Cu$_6$SnMoS$_8$ (F$\bar{4}$3m, #216), +3.6% shear, axes [110] and [001] | B3PW91 | calculated direct band gap: 2.092 eV
scheelite-type KTcO$_4$ (I4$_1$/a, #88) | HSE | calculated direct band gap: 4.791 eV